Calculated properties

tin tungsten oxide Sn3W2O9 (P-1), (001) surface plane by r²SCAN → γ_surf 0.19 J m⁻²
lanthanum platinum selenide LaPt3Se4 (Pm-3n), (110) surface plane by r²SCAN+rVV10 → γ_surf 0.72 J m⁻²
zinc gallium aluminum oxide Zn4Ga5Al3O16 (Pmma), (001) surface plane by r²SCAN (remark: may be polar) → γ_surf 2.01 J m⁻²
Li2Zr3Pt2AuIn3 (I-4m2), (103) surface by r²SCAN (remark: may be polar) → γ_surf 1.57 J m⁻²
lead thorium zirconium oxide Pb2ThZrO6 (P4bm), (001) surface plane by r²SCAN → γ_surf 0.06 J m⁻²
ZrSn2O6 (Cmmm), (310) surface by r²SCAN → γ_surf 1.41 J m⁻²
titanium ruthenium beryllium silicide TiRu4BeSi2 (I41/amd), (101) surface plane by r²SCAN → γ_surf 2.75 J m⁻²
Ga2GeP4Zn (I-4), (110) surface plane by r²SCAN (remark: may be polar) → γ_surf 0.95 J m⁻²
AsCd2Sb (P21/c), (11-1) surface plane by r²SCAN+rVV10 → γ_surf 0.58 J m⁻²
Ca2PtInGaAs3 (P3m1), (10-10) surface by r²SCAN+rVV10 → γ_surf 0.78 J m⁻²
W2Se3S (P3m1), (11-20) surface by r²SCAN+rVV10 → γ_surf 1.83 J m⁻²
cadmium iodide CdI (R3m), (11-26) surface plane by r²SCAN+rVV10 → γ_surf 0.27 J m⁻²
CsTl3Br4 (Pm-3m), (210) surface by r²SCAN+rVV10 → γ_surf 0.19 J m⁻²
HfZrCu intermetallic (I4mm), (105) surface plane by r²SCAN → γ_surf 1.95 J m⁻²
aluminum chromium niobium oxide AlCr2Nb3O12 (P2/c), (31-1) surface plane by r²SCAN → γ_surf 1.12 J m⁻²
PdTl intermetallic (P63/mmc), (10-10) surface plane by r²SCAN → γ_surf 0.13 J m⁻²
ZrCoBi intermetallic (F-43m), (100) surface plane, spin-unpolarized by r²SCAN (remark: may be polar) → γ_surf 1.88 J m⁻²
RuIr2O6 (P42/mnm), (210) surface by r²SCAN → γ_surf 1.99 J m⁻²
cesium zinc trifluoride (P63/mmc), (10-10) surface plane by r²SCAN → γ_surf 0.48 J m⁻²
potassium copper tin silicide K3CuSn2Si2 (Pmmn), (100) surface plane by r²SCAN → γ_surf 0.37 J m⁻²
H2SSc2 (P63/mmc), (10-10) surface plane by r²SCAN → γ_surf 1.23 J m⁻²
Re4Al3 (R-3), (11-20) surface by r²SCAN → γ_surf 2.07 J m⁻²
RbKAuSb (Pmmn), (011) surface by r²SCAN+rVV10 → γ_surf 0.38 J m⁻²
H4Mg3O (P3m1), (11-20) surface plane by r²SCAN → γ_surf 1.00 J m⁻²
C40 niobium disilicide (P6222), (21-30) surface plane by GGA-PBEsol → γ_surf 2.44 J m⁻²
scandium indium oxide ScInO3 (R3c), (10-14) surface plane by r²SCAN → γ_surf 1.59 J m⁻²
CaN2O2Y3 (R-3m), (0001) surface plane by r²SCAN → γ_surf 1.29 J m⁻²
Sc2WB6 (R-3m), (20-25) surface by r²SCAN → γ_surf 3.22 J m⁻²
sodium molybdate (Fd-3m), (110) surface plane by r²SCAN → γ_surf 0.64 J m⁻²
actinium carbide Ac3C4 (Cmmm), (021) surface plane by r²SCAN → γ_surf 0.65 J m⁻²
NaY2Mg2AsS4 (C2/m), (31-2) surface by r²SCAN → γ_surf 0.50 J m⁻²
osmium aluminum silicide Os4AlSi3 (P4/mmm), (104) surface plane by r²SCAN → γ_surf 2.17 J m⁻²